DFT results

crystal  space group  method  enthalpy of formation [eV/atom]  observed
TaWSe4  P-3m1  r2SCAN+D4  -0.7  -
hafnium(IV) nitride (Hf3N4)  Pnma  DFT-r2SCAN  -1.8  -
RuPtAs  Fm-3m  r2SCAN+rVV10  -0.2  -
Y2CrO6  P4_2/nnm  DFT-r2SCAN  -3.0  -
TiF4  P1  r2SCAN+U+rVV10  -3.5  TiF4 (amorphous): formation enthalpy -1649.3 kJ/mol (298 K)
TaNb2Sn  P4/nmm  DFT-r2SCAN  0.0  -
LaNiIrGa2  P4/nmm  DFT-r2SCAN  -0.7  -
MgAl6As4Se4  F-43m  r2SCAN+rVV10  -0.8  -
ordered ThTe1.5Se0.5  P2_1/m  r2SCAN+rVV10  -1.6  -
Pt2AuAl  Pmma  DFT-r2SCAN  -0.7  -
CsRbGdLuO4  P2/m  r2SCAN+rVV10  -2.9  -
Ac5Ni6Rh4B10C5  I4/mmm  DFT-r2SCAN  -0.5  -
Na26ScNb7O32  P1  DFT-r2SCAN  -2.4  -
Ba3Sr6In2As6Te3  Aem2  r2SCAN+rVV10  -1.4  -
promethium nitride (PmN)  Fm-3m  DFT-r2SCAN  -1.7  -
gallium oxide (Ga2O3)  P6_3/mmc  DFT-r2SCAN  -2.0  Ga2O3 (C2/m): formation enthalpy -1080 kJ/mol
CaMnSi2O6  C2/c  r2SCAN+U  -3.0  formation enthalpy -2947.2 kJ/mol, or -3.0546 eV/atom (clinopyroxene, 298 K)
La7Cu6RhO21  P-1  DFT-r2SCAN  -2.3  -
Mn2RhAg  P4/mmm  DFT-r2SCAN  -0.3  -
Li2TeF6  P-31m  DFT-r2SCAN  -2.6  -
eta-TiNi3  P63/mmc  r2SCAN+rVV10  -0.5  formation enthalpy -140 kJ/mol (DO24)
YMg5  P2_1/m  DFT-r2SCAN  -0.1  -
Zr7W2Ge2C8  P6_3/mmc  DFT-r2SCAN  -0.7  -
Hf2GeSb  P6_3/mmc  DFT-r2SCAN  -0.7  -